Simulation summary

| crystal | space group | case | method | calculated widest gap near the Fermi level [eV] | calculated gap between filled and empty levels [eV] | observed |
|---|---|---|---|---|---|---|
| YLu2TaO7 | #63 | hafnium dopant on a lutetium site, 1 in 8 | WC | 2.191 | 0.543 | - |
| CdZn3Se2Te2 | P3m1 | Sb substituting for Te (next to 3 Cd and 1 Zn), 12.5% Sb | HSE06 | 0.246 | 0.000 | - |
| Cd4S3Te | #115 | - | HISS | 1.732 | 1.732 | - |
| In3Al3P2As4 | #156 | - | DD-RSH-CAM | 1.394 | 1.394 | - |
| Ga6Al2Se5S3 | P3m1 | Te substituting for S (site 2 of 3), 1 in 9 | HSE06+D3(BJ) | 1.777 | 1.777 | - |
| AgAuS | #11 | phosphorus dopant on a sulfur site, 1 in 12 | r2SCAN+D4 | 0.207 | 0.000 | - |
| InNbO4 | P2/c | Al substituting for In, 1 in 4 | B3LYP | 5.126 | 5.126 | - |
| PbCdZn6Se8 | #111 | neutral selenium vacancy (4-fold site), 32-atom cell | TPSSh | 1.082 | 1.082 | - |
| Rb3NaBe2F8 | #164 | - | HSE06 | 9.072 | 9.072 | - |
| Hf2SnSSe5 | #156 | neutral selenium on the tin site, 36-atom cell | HSE06+D3(BJ) | 1.146 | 1.146 | - |
| SnS2 (tin(IV) sulfide) | #166 | tungsten dopant on a tin site (site 1 of 2), 1 in 12 | HSE06 | 0.803 | 0.000 | SnS2 (P-3m1): band gap 2.21 eV (single crystal, grown by chemical vapor transport) |
| WMoSSe3 | #25 | neutral sulfur on the selenium site (site 2 of 3), 48-atom cell | HISS | 1.585 | 1.585 | - |